DFT results

SevenNet-l3i5 (machine-learned potential) run on Cd2OS [P3m1], at 2 GPa (remark: without LO-TO splitting) finished: top optical phonon = 387 cm-1
HSE06 run on Fe1 Ru1 Sn1 Zr1 [F-43m, no. 216] (remark: without LO-TO splitting) finished: top optical phonon = 243 cm-1
PBEsol run on Ba1 Na2 Se4 Si1 [I-42m, no. 121] (remark: without LO-TO splitting) finished: top optical phonon = 402 cm-1
r²SCAN run on La2 O3 Y1 [P-3m1, no. 164], under biaxial strain of +2.4% in the (0001) plane, other dimensions fixed (remark: without LO-TO splitting) finished: top optical phonon = 356 cm-1
LDA run on Mo3 Nb1 [Immm, no. 71] (remark: without LO-TO splitting) finished: top optical phonon = 275 cm-1
PBEsol run on As1 In4 P1 Sb2 [P3m1, no. 156] (remark: without LO-TO splitting) finished: top optical phonon = 298 cm-1
PBEsol run on Ga2 Mg1 S3 Se1 [P1, no. 1] (remark: without LO-TO splitting) finished: top optical phonon = 356 cm-1
SOGGA run on Au2 Ga2 La1 [I4/mmm, no. 139] (remark: without LO-TO splitting) finished: top optical phonon = 236 cm-1
PBEsol run on B4N2PAs [R3m], +2.4% uniaxial strain along [11-20], other dimensions held (remark: without LO-TO splitting) finished: top optical phonon = 1063 cm-1
PBEsol run on C1 Sc2 Zn1 [P6_3/mmc, no. 194] (remark: without LO-TO splitting) finished: top optical phonon = 495 cm-1
HSE06 run on Br3 Cl2 In2 Tl3 [Cm, no. 8], biaxially strained by +2.4% in the (001) plane (remark: without LO-TO splitting) finished: top optical phonon = 109 cm-1
r²SCAN run on Al1 As2 Ga3 Sb2 [P3m1, no. 156], under biaxial strain of -3% in the (11-20) plane, other dimensions fixed (remark: without LO-TO splitting) finished: top optical phonon = 379 cm-1
MACE-MPA-0 (machine-learned potential) run on Ag4 Ge1 O6 Si1 [Cm, no. 8] (remark: without LO-TO splitting) finished: top optical phonon = 892 cm-1
r²SCAN run on Ga1 In1 P1 Sb1 [R3m, no. 160], [0001] axis strained uniaxially by +1.2% (remark: without LO-TO splitting) finished: top optical phonon = 314 cm-1
r²SCAN run on F5 In1 Sn1 [Immm, no. 71] (remark: without LO-TO splitting) finished: top optical phonon = 577 cm-1
PET-OMat-S (machine-learned potential) run on Cd3 Mg1 S2 Se2 [R3m, no. 160], biaxially strained by +2% in the (0001) plane (remark: without LO-TO splitting) finished: top optical phonon = 267 cm-1
PBEsol run on Pb5 Se3 Te2 [Immm, no. 71] (remark: without LO-TO splitting) finished: top optical phonon = 137 cm-1
PET-OMat-S (machine-learned potential) run on Mo4 Ta1 V3 [Pmmm, no. 47] (remark: without LO-TO splitting) finished: top optical phonon = 284 cm-1
PBEsol run on PbTiF6 [Fm-3m], +3% uniaxial strain along [001], other dimensions held (remark: without LO-TO splitting) finished: top optical phonon = 607 cm-1
r²SCAN run on Cr3PtN [Pm-3m] (remark: not the ground state; doubtful; without LO-TO splitting) finished: top optical phonon = 661 cm-1
MACE-MPA-0 (machine-learned potential) run on Co1 Fe2 [I4/mmm, no. 139], at p = 4 GPa (remark: without LO-TO splitting) finished: top optical phonon = 283 cm-1
r²SCAN run on O9 Y1 Zr4 [P1, no. 1], at p = 5 GPa (remark: without LO-TO splitting) finished: top optical phonon = 673 cm-1
PET-OMat-S (machine-learned potential) run on Co1 Pd1 Ru1 W1 [Pmmm, no. 47] (remark: without LO-TO splitting) finished: top optical phonon = 227 cm-1
r²SCAN run on lanthanum indate [P6_3/mmc, no. 194] (remark: without LO-TO splitting) finished: top optical phonon = 636 cm-1